DFT results

SevenNet-0+D3(BJ) (machine-learned potential) run on Ti3SeO5 in P31m finished: volume = 15.1 Å^3/atom
DFT (LDA) run on SnZn₂SiP₄ in I4̄ finished: volume = 19.9 Å^3/atom